First-principles data

According to r2SCAN, a (100)-oriented HgZnSe2 surface (space group #33) (t_film = 7.2 Å) has a CBM depth below vacuum of 4.37 eV.
According to PBEsol, Hf on the Zr site (14-fold site) in Zr3GeN (space group #63) (site fraction 1/18) has an energy of substitution of 0.11 eV.